Calculations on the (210) surface of GaY3C [Pm-3m] (terminated by a half layer of YGa over Y2C) with DFT-r2SCAN yield an outward displacement of the outermost Y atoms relative to the slab centre of -0.41 Å and an outward displacement of the outermost Ga atoms relative to the slab centre of -0.67 Å.
Calculations on the (10-1) surface of C13H11CdCl2NO5 [P21] (terminated by H over H (out of HCl), CN, H (out of C2H), C2H2 (out of C2H3), 3 C, H, H (out of C2H3), 2 C (out of C2H), Cl (out of HCl) and Cl) with r2SCAN+rVV10 yield an outward displacement of the outermost H atoms relative to the slab centre of -0.67 Å.
With DFT-r2SCAN, we obtain for the (100) surface of Ru5Si3 [Pbam] (terminated by a half layer of RuSi over Si) an outward displacement of the outermost Si atoms relative to the slab centre of -0.33 Å and an outward displacement of the outermost Ru atoms relative to the slab centre of -0.44 Å.
With r2SCAN+rVV10, we obtain for the (102) surface of BiTeSe3 [P21/m] (ending in Te over BiSe) an outward displacement of the outermost Te atoms relative to the slab centre of -0.85 Å.